Computed values

| Crystal | Space group | System | Functional | Remark | Result |
|---|---|---|---|---|---|
| Pt(111) with a quarter monolayer of I | - | - | RPBE | the added element's arrangement is assumed | work function Φ 4.5 eV |
| h-BN | P63/mmc | Si on B's site next to Si on B's site, at the measured lattice, charge +1, spin 1/2, about C1 symmetry | r2SCAN on HSE06 geometries | - | net unpaired spin on all boron atoms combined 0.09 electrons; net unpaired spin on all nitrogen atoms combined 0.31 electrons; net unpaired spin on all silicon atoms combined 0.60 electrons |
| ZnTe | F-43m | interstitial H, net spin 1 μB at charge 0 and 0 μB at charge -1 | DD-r2SCAN | one charge is never the lowest (negative U); such values missed their lab check | lattice relaxation energy in charge state -1, starting from the relaxed structure of charge state 0 1.75 eV |
| B1 MgO | - | B(Mg)–B(Mg) complex, charge +1, spin 1/2, about C2 symmetry, nucleus: O with 6 Mg at 2.01 to 2.15 Å, 4.04 Å from the atom with the most spin, mean of 2 alike | PBEsol on HSE06 geometries | this charge is never the stable one | ¹⁷O isotropic hyperfine coupling constant -1.77 MHz; ¹⁷O dipolar hyperfine coupling T (A∥ = a_iso + 2T) -0.45 MHz; ¹⁷O quadrupolar coupling constant C_Q -0.33 MHz; net unpaired spin inside the atomic Voronoi polyhedron 0.003 electrons |
| indium gallium oxide (amorphous, 1 In per 1 Ga) | - | In atom (bonded to 5 O at 2.04 to 2.25 Å), defect-free, quenched sample 8 | r2SCAN with semicore states | such values missed their lab check, which had only other elements; a learned potential made the glass | ¹¹⁵In NQCC (C_Q) 399 MHz |
| SiO2 on (110) silicon | - | Si atom (bonded to 2 O at 1.61 to 1.62 Å, 1 N at 1.70 Å and 1 Si at 2.33 Å; bonded to the added N; 1.3 Å into the amorphous SiO2 from the interface) at a Si dangling bond (backed by two O and one Si) with added NH2 (charge 0; 1.7 Å into the amorphous SiO2 from the interface) in a stack | HSE | one small model of the interface | q_IAO(Si) in the ground state 1.45 e |
| gaseous CF4 | - | name: carbon tetrafluoride | binary-encounter-Bethe (BEB) theory on G0W0 levels//ωB97X-D3(BJ) | not checked against measurements | rate coefficient for ionization by electron impact (Maxwell–Boltzmann distribution, k_BT_e = 2 eV) 5.9e-18 m³/s; rate coefficient for ionization by electron impact (Maxwell–Boltzmann distribution, k_BT_e = 3 eV) 1.4e-16 m³/s; rate coefficient for ionization by electron impact (Maxwell–Boltzmann distribution, k_BT_e = 5 eV) 2e-15 m³/s; rate coefficient for ionization by electron impact (Maxwell–Boltzmann distribution, k_BT_e = 10 eV) 2e-14 m³/s |
| monoclinic HfO2 of space group P21/c doped with Al at a 3.12% cation-site fraction and H at a 1.56% anion-site fraction | - | stress-free, one quasi-random Hf31AlO63H cell | DFT-LDA | not checked against measurements | mean optical dielectric constant 4.94 |
| rutile GeO2 | - | N(O) center, net spin 0 μB at charge +5 and 1 μB at charge +4, in a metastable form at charge +5 | r²SCAN | it has rearranged away from the named sites; the same atoms are lower as another defect; an unsure charge correction; one charge would lose its carrier to a band; from an extrapolated curve; such barriers missed their lab check, and real ones can be far lower | classical activation energy for electron capture at charge +5, from the CC diagram 0.56 eV; Marcus barrier height for electron trapping at the defect with charge +5 0.77 eV; hole capture barrier from Marcus theory (initial charge state +4) 0.94 eV |
| OH(ads) on freestanding ML-MoSe2 | - | coverage 0.66 per nm², intact | r2SCAN+rVV10 | at best metastable, as a reacted form is lower in r2SCAN+rVV10 | E_def,surf 0.02 eV; E(adsorbate in adsorbed geometry) − E(relaxed free adsorbate) 0.00 eV; interaction energy between the distorted adsorbate and distorted surface -0.62 eV; dispersion component of the adsorption energy from the nonlocal correlation functional -0.10 eV; ΔE_ZPE on adsorption 0.09 eV; maximum adsorbate vibrational wavenumber (harmonic approximation) 3734 cm⁻¹ |
| amorphous Al2O3 (bare surface) | - | one impact of a neutral 50 eV Ar atom, incident along the normal, on a line that passes 0.79 Å from O 0.6 Å below the top and 0.88 Å from Al 1.2 Å below the top, slab at 0 K, at the moment of the greatest force on the projectile | RPBE on r2SCAN geometries | not checked against measurements; one trajectory, not a mean; a learned potential made the glass | potential energy relative to the slab at rest and the projectile at infinity 22.29 eV |
| gaseous OMCTS | - | name: octamethylcyclotetrasiloxane | G0W0@ωB97X-D3(BJ)//ωB97X-D3(BJ) | - | ionization energy of occupied level 7, counted from the highest, degenerate levels grouped 12.8 eV; ionization energy of occupied level 8, counted from the highest, degenerate levels grouped 13.1 eV; ionization energy of occupied level 9, counted from the highest, degenerate levels grouped 13.2 eV; ionization energy of occupied level 10, counted from the highest, degenerate levels grouped 13.8 eV; ionization energy of occupied level 11, counted from the highest, degenerate levels grouped 14.1 eV; ionization energy of occupied level 12, counted from the highest, degenerate levels grouped 14.4 eV |
| oxidative addition [Rh(Me-amd)(CO)2] + CH4 → [RhH(Me-amd)(CH3)(CO)2] in the gas phase | - | Me-amd: N,N'-dimethylacetamidinate | r2SCAN-D4//ωB97X-D3(BJ) | the same calculation in ωB97M-V missed its lab check on transition metals' reaction enthalpies | Δ_rH(298 K) 93.5 kJ mol⁻¹ |
| SiH3CH3* → SiH2CH3* + H* over Si-terminated NbSi2(10-12) in the presence of 7.8 CH3 per nm² | - | 1.53 nm² cell | harmonic transition-state theory on RPBE//rev-vdW-DF2 | the surface itself rearranges; the barrier may be far too high, as the path may not begin at the reactant's lowest pose; the layer rearranges into a higher form than its reference, and a lower one may exist; may include a further rebuilding of the surface; the reactant is unbound in this method, so this means little | log10 k_f(200 °C) in s⁻¹ -1.4; log10 k_f(300 °C) in s⁻¹ 0.6; log10 k_f(400 °C) in s⁻¹ 2.0 |
| scandium trialuminide | Pm3̄m | Bi replacing Al | PBEsol on r2SCAN geometries | not checked against measurements | heat of solution of bismuth (references: bulk Bi and bulk Al) 1.53 eV |
| atomic N adsorbed on bare tetragonal W2N(001), of the β-Mo2N type | - | coverage 0.68 per nm² | r2SCAN+rVV10 | the surface is metastable, as it has a lower form | minimum N-W distance between adsorbate N and surface W 1.96 angstrom |